baddeleyite (ZrO2), interstitial O paired with Ge at the Zr position, charge +1, spin 1/2, about C1 symmetry, nucleus: O with 1 O at 1.32 Å and 2 Zr at 2.21 to 2.84 Å, part of the defect and with the most spin | HSE06 | ¹⁷O A_iso -39.0 MHz | uniaxial hyperfine constant b of the oxygen-17 nucleus (A∥ = a + 2b) -82.4 MHz | integrated spin magnetization in the atom's Voronoi volume 0.463 electrons | site-projected net spin of s character (PAW sphere) 0.008 electrons | net p-electron spin within the atom's projector augmented-wave sphere 0.388 electrons
beta-Ga2O3 in C2/m, O-site vacancy paired with Li at the Ga position, charge -1, spin 1/2, on the O site with 3 Ga at a mean 1.91 Å and the Ga site with 6 O at a mean 2.00 Å, about C1 symmetry, nucleus: O with 3 Ga at 1.83 to 1.95 Å, 3.26 Å from the atom with the most spin | r2SCAN on HSE06 geometries (remark: this charge is never the stable one; in a test radical the isotropic part was over 25% off the all-electron value) | ¹⁷O A_iso -13.4 MHz | uniaxial hyperfine constant b of the oxygen-17 nucleus (A∥ = a + 2b) -2.68 MHz